{"formula": "wurtzite AlN", "case": "B_{Al}–Ca_{Al} pair, charge 0, spin 1/2, about Cs symmetry, nucleus: N with 3 Al at 1.91 to 1.92 Å, with the most spin", "xc": "r²SCAN on HSE06 geometries", "remark": "in a test radical the isotropic part was over 25% off the all-electron value", "isotropic hyperfine parameter A_iso of ¹⁴N [MHz]": 47.7, "¹⁴N anisotropic hyperfine constant b (A∥ = a + 2b) [MHz]": 36.4}